Computed values

LuSi [Cmcm], 0.2 at.% excess Si | r²SCAN + transition-state theory with r²SCAN vibrations (remark: this method missed its lab check on diffusion in compounds; a lower path may exist) | Arrhenius activation energy at 300 °C of the net-transport (not tracer) diffusivity of whole formula units (along a) 2.95 eV | log10 of the net-transport (not tracer) diffusivity of whole formula units in cm²/s at 100 °C (along a) -43.3 | log10 of the net-transport (not tracer) diffusivity of whole formula units in cm²/s at 300 °C (along a) -29.5 | log10 of the net-transport (not tracer) diffusivity of whole formula units in cm²/s at 400 °C (along a) -25.6 | prefactor of the net-transport (not tracer) diffusivity of whole formula units (along a) 0.0003 cm²/s | activation volume of the net-transport (not tracer) diffusivity of whole formula units (along a) 1.21 atomic volumes
amorphous SiO2 surface bearing 4.1 OH groups per nm², reaction O-[C3H9Si]* + Ru(dmpd)2 → O-Ru(dmpd)* + [C3H9Si]dmpd (Ru(dmpd)2 = bis(2,4-dimethylpentadienyl)ruthenium) at a full inhibitor layer of (dimethylamino)trimethylsilane (bound by SiMe3(NMe2) + H* → SiC3H9* + C2H7N; 2.8 per nm²), cell footprint 1.45 nm², gas pressure set to 10 Pa | transition-state theory on ωB97M-V//r²SCAN+rVV10 (remark: not checked against measurements; from a constrained structure, not a true saddle; one patch of a glass that a learned potential made; the slab has a lower form; with estimated vibrations) | log10 of the rate constant of the reaction from the adsorbed state in s⁻¹ (250 °C) -30.5
HF2⁻-mediated Sn–O bond scission in the SnO2 model cluster Sn(OH)3-OSn(OH)3 in water, no further explicit waters, etchant at 1 mol/L, an alternative to the lowest path found, a path on which the metal first binds the new group | ωB97M-V/SMD//B3LYP-D4 (remark: this method missed its lab check; the metal has fewer neighbors than in many solids, so may react far more easily than its film; the metal may hold too few waters; with so few waters the separated reactants lie too high, so the etchant seems too reactive; ωB97M-V's barriers on metals are below measured ones; forms with a further bridge, which can be much lower, were left out) | Gibbs energy barrier at 25 °C (largest rise from the reactants or any minimum reached first) 111.9 kJ/mol
electron-impact ion-pair formation from gas-phase SnCl3(O2CH) yielding SnCl3⁻ and rearranged O2CH⁺ | PBE0-D3(BJ)//ωB97X-D3(BJ) (remark: not checked against measurements) | thermochemical threshold energy at 0 K 7.04 eV
the aqueous cleavage of the Ge-Si bond of GeH(SiH3)(OH)-SiH3 (a cluster model of SiGe) by F⁻, 3 further explicit waters, etchant at 1 mol/L, direct path with no adduct | r²SCAN-D4/SMD//B3LYP-D4 (remark: this method missed its lab check; the change with temperature is unreliable; ωB97M-V's barriers for Ge and SiGe are far above those from measured etch rates) | log10 of the Eyring rate per bond in s⁻¹ (80 °C, 1 mol/L of etchant) -8.6
gas-phase reaction SeF2 + H2O → SeF(OH) + HF | CCSD(T)//PBE0-D3(BJ) (remark: not checked against measurements; the barrier from the reactants' complex may be much higher) | activation enthalpy at 298 K (one step, from separated reactants) 111.8 kJ/mol
monoclinic β polymorph of Ga2O3 (C2/m) with O-site F doping (site fraction 5.56%, dopant density 3.2×10²¹/cm³), periodic array of neutral dopants, site beside 3 Ga (1 of them tetrahedral), at the undoped r2SCAN lattice, site symmetry m | r2SCAN (remark: the same calculation in HSE06 missed its lab check; another form is close in energy, and other methods may prefer it) | change from spin-orbit coupling in the optical effective mass (undoped host with as many electrons in rigid bands) 0.0 %
S/Ru(0001) with 4.0 S atoms nm⁻² adsorbed on the originally clean surface, surface unit cell of 0.76 nm² | r²SCAN+rVV10 | mean Bader charge before the modification (surface Ru bonded to 1 S of the added atoms) -0.06 e | mean Bader charge after the modification (surface Ru bonded to 1 S of the added atoms) 0.11 e | mean length of the intact back bonds to Ru before the modification (surface Ru bonded to 1 S of the added atoms) 2.656 Å | mean length of the intact back bonds to Ru after the modification (surface Ru bonded to 1 S of the added atoms) 2.673 Å